{"compound": "cubic HfK₂O₆Ta", "space_group": "No. 225", "system": "Nᵢ×, supercell of 40 atoms", "method": "r2SCAN+D3(BJ)-ATM", "average DOS within approximately ±0.4 eV of the Fermi level [states/eV per atom]": 0.231}
{"compound": "Ba2AuSe", "space_group": "Cmcm", "system": "I substituting for Se, 1 in 8", "method": "r2SCAN+SOC", "average DOS within approximately ±0.4 eV of the Fermi level [states/eV per atom]": 0.569}
{"compound": "RuCo3Si8", "space_group": "Fmmm", "system": "neutral Ru-on-Si antisite, 24-atom cell", "method": "r2SCAN+rVV10", "average DOS within approximately ±0.4 eV of the Fermi level [states/eV per atom]": 0.400}
{"compound": "LaGa3", "space_group": "C2/m", "system": "Zn substituting for Ga (site 3 of 3), 1 in 24", "method": "DFT (PBEsol)", "average DOS within approximately ±0.4 eV of the Fermi level [states/eV per atom]": 0.267}